DFT results

| crystal | symmetry | system | functional | unit-cell parameter a [Å] | c lattice constant [Å] | average nearest-neighbor distance at the 12-coordinate dopant site [Å] | relative change in volume per atom [%] |
|---|---|---|---|---|---|---|---|
| Co3Pd5Ni2 | P3m1 | Rh substituting for Co (site 2 of 3), 16.7% Rh | PBEsol | 2.655 | 21.13 | 2.653 | 1.232 |